Computed values

compound	case	theory	remark	result
loss of one O atom from adsorbed CH3C(CH2)O to the Mo(110) surface, leaving CH3CCH2* and O*	-	harmonic transition-state theory on r2SCAN+rVV10//rev-vdW-DF2	the same calculation in rev-vdW-DF2 missed its lab check on barriers	log10 of the forward rate constant in s⁻¹ (200 °C) 7.0; log10 of the forward rate constant in s⁻¹ (300 °C) 8.1; log10 of the forward rate constant in s⁻¹ (400 °C) 8.9; log10 of the backward rate constant in s⁻¹ (300 °C, per site at unit coverages) -7.2
the reaction Ru(EtCp)(dmpd)* → Ru(CH3C(CH2)CC(CH2)CH3)(EtCp)* + H* on Ru(10-11)	dmpd: 2,4-dimethylpentadienyl	harmonic transition-state theory on RPBE//rev-vdW-DF2	the reactant is unbound in this method, so this means little	log10 of the forward rate constant in s⁻¹ (200 °C) 7.9; log10 of the forward rate constant in s⁻¹ (300 °C) 9.0; log10 of the forward rate constant in s⁻¹ (400 °C) 9.8
dissociation of adsorbed IrF into adsorbed Ir and F on Ir(111) with 16.5 preadsorbed Si atoms per nm²	supercell area of 1.03 nm²	harmonic transition-state theory on optB88-vdW//rev-vdW-DF2	the same calculation in rev-vdW-DF2 missed its lab check on clean surfaces' barriers; the surface itself rearranges; the layer rearranges into a lower form than its reference; the layer has a lower arrangement that the search missed; the barrier may be far too high, as the path may not begin at the reactant's lowest pose; counts from the reactant's rearranged layer; the top may be too high, as its layer is in a higher form than the reactant's; the layer is metastable	log10 of the forward rate constant in s⁻¹ (200 °C) 5.5; log10 of the forward rate constant in s⁻¹ (300 °C) 6.7; log10 of the forward rate constant in s⁻¹ (400 °C) 7.6
*CCO → *C2 + *O on Rh(111) predosed with oxygen to 7.9 atoms nm⁻²	supercell area of 1.01 nm²	harmonic transition-state theory on RPBE//rev-vdW-DF2	the layer rearranges into a higher form than its reference, and a lower one may exist; the search may have missed a lower arrangement of the layer	log10 of the forward rate constant in s⁻¹ (200 °C) -30.5; log10 of the forward rate constant in s⁻¹ (300 °C) -23.2; log10 of the forward rate constant in s⁻¹ (400 °C) -18.0; log10 of the backward rate constant in s⁻¹ (300 °C, per site at unit coverages) 6.2